When tetragonal Ga2S2Te (I4_1md) (+3.6% biaxial strain in the (001) plane) is calculated with DFT-PBEsol, the volume is 26 Å^3/atom.